formula  space group  functional  elastic tensor component C11 [GPa]  elastic tensor component C12 [GPa]  elastic tensor component C13 [GPa]  elastic tensor component C22 [GPa]  elastic tensor component C23 [GPa]  elastic tensor component C33 [GPa]
stannic chloride  No. 14  r2SCAN+rVV10  15.6  5.0  4.9  14.8  5.1  15.7